Crystal & Symmetry & Theory & Result \\
\hline
BRbS$_{3}$Tl$_{2}$ & P2$_{1}$, No. 4 & r2SCAN+rVV10 & ρ 5.50 g cm⁻³; atomization energy per atom 3.77 eV/atom \\
Ba2CdTe3 & Pnma & r2SCAN+rVV10 & effective hole mass m$_{h}$* along the direction of largest mass 2.16 m₀; separation ΔE between the top valence band and the next lower band at the hole band edge 0.07 eV; minimum CB to CB+1 separation ΔE$_{min}$ around the CBM 0.00 eV; minimum splitting between the top two valence bands near the VBM 0.00 eV; energy of the lowest opposite-spin conduction state above the conduction band minimum 0.00 eV; abs(E$_{v}$↑ − E$_{v}$↓) 0.00 eV \\
Be$_{3}$Ir$_{3}$PtTc & P4mm, No. 99 & DFT (PBEsol) & ρ 16.05 g cm⁻³; D(E$_{F}$) 0.39 per eV per atom \\
N$_{4}$NbSc$_{2}$V & P-6m2, No. 187 & r2SCAN+rVV10 & atomic volume 10 Å^3/atom \\